Computed values

We ran PBE on Li₂CoGeO₄ [P2/m] (+2% uniaxial strain along [010]) and found that its magnetic moment is 0.38 μB per atom.
We ran PBEsol on stannite-type Cu₂CoSiS₄ and found that its magnetic moment is 0.00 μB per atom.
When Cr₆AgGe₄ [R3̄m] is calculated with PBE, the magnetic moment is 0.00 μB per atom.
When Ni6GaAl [P4/mmm] (at 3 GPa) is calculated with r2SCAN, the magnetic moment is 0.22 μB per atom.
We ran LDA on a sheet of HfVSe2Te2 and found that its magnetic moment is 0.22 μB per atom.
We ran WC on a nanosheet of CrI₃ and found that its magnetic moment is 0.75 μB per atom.
When Cs₆NiCdO₂ [P6̄m2] (-1% biaxial strain in the (10-10) plane) is calculated with PBEsol, the magnetic moment is 0.10 μB per atom.
We ran PBE on CoZnOS [P3m1] (+2.4% biaxial strain in the (0001) plane) and found that its magnetic moment is 0.75 μB per atom.
When SrVO₃ [Pm3̄m] (on the lattice of SrMoO3) is calculated with revTPSS, the magnetic moment is 0.20 μB per atom.
We ran PBE on Co4Al3Si [R3] (+0.8% biaxial strain in the (0001) plane) and found that its magnetic moment is 0.21 μB per atom.
When CrFe2Al (Fm-3m) is measured, the saturation moment per atom is 0.417 μB (L2_1). When L21 CrFe₂Al is calculated with WC, the magnetic moment is 0.22 μB per atom.
We ran PBE on CoPtCu₂ [Cmmm] and found that its magnetic moment is 0.51 μB per atom.